## tetragonal BaTiO₃(001) thin film (space group P4mm) with chromium (001) top and bottom electrodes shorted together, 17 cation planes thick, ending in TiO2, bcc Cr strained to fit the film, abrupt single-domain model, at the interface that the polarization points toward
r²SCAN+rVV10 results
remark: not checked against measurements
areal density of contacts from the film's O to the electrode's Cr: 12.7 per nm²
shortest length of contacts from the film's O to the electrode's Cr: 1.88 Å
mean length of contacts from the film's O to the electrode's Cr: 1.88 Å
areal density of contacts from the film's Ti to the electrode's Cr: 31.8 per nm²
shortest length of contacts from the film's Ti to the electrode's Cr: 2.69 Å
mean length of contacts from the film's Ti to the electrode's Cr: 2.78 Å